Computed values

The (011) facet of YCoNi (Imma) was studied in r²SCAN, where its adsorption energy of H by r2SCAN equals -0.97 eV, its adsorption energy of N by r2SCAN equals -1.80 eV and its adsorption energy of H less that of N by r2SCAN equals 0.84 eV. The (110) facet of WMo7 (Im-3m) (slab: large) was studied in r²SCAN, where its adsorption energy of H by r2SCAN equals -0.81 eV, its adsorption energy of OH by r2SCAN equals -1.437 eV and its adsorption energy of H less that of OH by r2SCAN equals 0.63 eV.